Simulation summary

r2SCAN run on Ca3TaN3(0 0 1) (Cmcm), 10.2 Å film finished: ionization potential = 3.3 eV
PBEsol run on Y3AlSe2 (Immm), (001) surface, 19.0 Å film finished: work function = 2.9 eV
PBEsol run on CdZn2Se2Te(11-20) (P3m1), 6.3 Å film finished: ionization potential = 5.5 eV
HSE06 run on SrGa2Al6 (P4/mmm), Si_Al defect (site 2 of 3), 1 in 24 finished: density of states within about 0.4 eV of the Fermi level = 0.377 states/eV per atom
r²SCAN+D3(BJ) run on SbBrCl3 (P1), S_Br defect (site 1 of 2), 1 in 6 finished: net spin moment of the cell = 1 μB, largest spin moment on one atom = 0.651 μB
LDA run on Ba3CaO4 (Pm-3m) finished: mean electron effective mass = 0.48 electron masses
r2SCAN run on MgZrAl (P-62m), Cd_Al defect (next to 2 Al, 3 Mg and 6 Zr), 1 in 9 finished: lattice constant a = 7.925 Å, lattice constant c = 3.321 Å, mean distance from the doped site to its 11 nearest neighbours = 3.046 Å, change in volume per atom = 0.947 %
r²SCAN+rVV10 run on CoPt2Cu (R3m), (11-20) surface, 8.0 Å film finished: work function = 4.8 eV
GFN1-xTB (tight binding) run on Mo4SSe6Te (P3m1) (remark: doubtful: it relaxed to a cell whose proportions differ from the given one's by over 8%) finished: calculated widest gap near the Fermi level = 0.555 eV, calculated gap between filled and empty levels = 0.555 eV
LDA run on SnS2 (P42/nmc) finished: bulk modulus = 37 GPa [experiment: SnS2 (P-3m1): bulk modulus = 27.9 GPa]
PBEsol run on V4Ru3Co (P4/mmm) finished: net magnetic moment = 0.2 μB per atom
HSE06 run on Rb2Al2SeS3 (P1) finished: density = 2.750 g/cm³, mean distance to the nearest neighbour = 2.578 Å, lattice constant a = 5.826 Å, lattice constant b = 7.061 Å, lattice constant c = 7.065 Å, mean distance from S to its 2 nearest neighbours = 2.251 Å
HSE06 run on MgScIr2Ga2 (P-3m1) finished: calculated band gap = 0.0 eV
PBEsol run on low-temperature orthorhombic NaCN (Pmmn), (001) surface, 19.4 Å film finished: electron affinity = 2.8 eV
PET-OMat-S (machine-learned potential) run on Sc4LiAg3Se8 (I-4) finished: transverse speed of sound in a polycrystal = 2.264 km/s, elastic Debye temperature = 268.8 K
PBEsol run on PtPdNi4 (F-43m), neutral V_Ni defect, 24-atom cell, from the pure elements finished: formation energy = 0.7 eV
HSE03 run on Sc7Hf2 (P-31m), neutral H_i defect, 27-atom cell finished: density of states within about 0.4 eV of the Fermi level = 1.203 states/eV per atom
LDA run on ScZr9In2 (P4/mmm), neutral Zr-on-In antisite, 24-atom cell finished: density of states within about 0.4 eV of the Fermi level = 1.282 states/eV per atom
r2SCAN run on K2Li2ZrTe4 (C2) finished: calculated widest gap near the Fermi level = 1.801 eV, calculated gap between filled and empty levels = 1.801 eV
LDA run on LaSc3H4I8 (Imm2) finished: hole mass (harmonic mean over directions) = 1.491 m_e
r²SCAN+D3(BJ)-ATM run on Mg2InN (R-3m), (11-20) surface, 4.8 Å film finished: calculated band gap = 0.0 eV
r2SCAN run on Au6Ag5Ge(0 0 1) (Immm), 6.1 Å film finished: density of states within about 0.2 eV of the Fermi level = 0.282 states/eV per atom
EAM (force field) run on Fe7Co2(0001) (P-3m1), 7.3 Å film finished: surface energy = 2.0 J/m²
PBEsol run on BaIr2B2 (I4/mmm), neutral V_B defect, 25-atom cell finished: density of states within about 0.4 eV of the Fermi level = 0.395 states/eV per atom